Computed values

Calculations on AlGa₂Sr₂ (C2/m) with r²SCAN yield an imaginary part of the interband dielectric function at 0.5 eV of 28, an imaginary part of the interband dielectric function at 0.75 eV of 20, an imaginary part of the interband dielectric function at 1 eV of 20, an imaginary part of the interband dielectric function at 1.25 eV of 21, an imaginary part of the interband dielectric function at 1.5 eV of 22 and an imaginary part of the interband dielectric function at 2 eV of 20. With r²SCAN, we obtain for Ga₂Au₂MgBa (P3̄m1) a Mg quadrupolar coupling magnitude of 4.15 MHz, a frequency of the uppermost Mg NQR line of 1.25 MHz, a zz component of the Ga electric-field-gradient tensor in its principal axis system of 5.60 ×10²¹ V/m², a Ga quadrupolar asymmetry parameter η_Q of 0.00, a Ga quadrupolar coupling magnitude of 23.2 MHz and a frequency of the uppermost Ga NQR line of 11.6 MHz.